Simulation summary

crystal; symmetry; functional; remark; result
ScHfPdPt; F-43m; r2SCAN; -; "5d orbital population per Pt atom (occupied states) 8.9; occupied Pt 5d band center relative to the Fermi level -4.20 eV"
Sc₂NbSi₂; #127; r2SCAN; metallic, and in good metals electrons carry most of the heat; "electron thermal conductivity k_e at 300 K (WF law) 17 W m⁻¹ K⁻¹; Pugh ratio (K/G) 1.34; longitudinal sound velocity v_L 7.28 km/s; shear sound velocity 4.45 km/s; mean sound velocity v_m 4.92 km/s; Debye temperature (Θ_D) 557 K; κ_ph,min 1.3 W m⁻¹ K⁻¹"